First-principles data

With HSE06 ΔSCF on r2SCAN+rVV10 geometries, we obtain for a Cl atom (bonded to Zr) of intact adsorbed ZrCl4 on a-HfO2 (6.7 OH/nm²) (adsorption density 0.84 nm⁻²) (remark: its lab check passed, but had no case like this; one small patch, and a learned potential made the glass; a bond of the surface opens) a core-level Cl 2p3/2 binding energy (from the vacuum level of the adsorbate-free surface, calibrated to one measured line) of 202.98 eV.
Calculations on a Cl atom (bonded to Zr; accepting an H bond from O; Cl-Zr 2.59 Å; one of 3 alike) of intact adsorbed ZrCl4 on a-InGaZnO4 (6.9 OH/nm²) (adsorption density 0.86 nm⁻²) with r2SCAN ΔSCF on r2SCAN+rVV10 geometries (remark: its lab check passed, but had no case like this; one small patch, and a learned potential made the glass; the surface is metastable, as it has a lower form; a bond of the surface opens) yield a core-level Cl 2p3/2 binding energy (from the vacuum level of the adsorbate-free surface, calibrated to one measured line) of 202.67 eV.
Calculations on a Cl atom (bonded to 3 Ru of the surface) of reacted SiMe2Cl2 (split into C2H6ClSi (on O and Ru) and Cl (on Ru)) on Ru(0001), with a quarter layer of O in hcp hollows (2×2) (coverage 0.99 per nm²) with PBEsol ΔSCF on r2SCAN+rVV10 geometries (remark: its lab check passed, but had no case like this; other products may be lower) yield a core-level Cl 2p3/2 binding energy (from the Fermi level, calibrated to one measured line) of 198.68 eV.
Calculations on a Cl atom (in Cl3Hf; bonded to Hf; one of 3 alike) of the adsorbed product of the step HfCl4 → HfCl3* + Cl* on adsorbate-free Cu (111) facet (adsorption density 1.14 nm⁻²) with RPBE ΔSCF on r2SCAN+rVV10 geometries (remark: its lab check passed, but had no case like this; the product may have lower forms) yield a core-level Cl 2p3/2 binding energy (from the Fermi level, calibrated to one measured line) of 198.92 eV.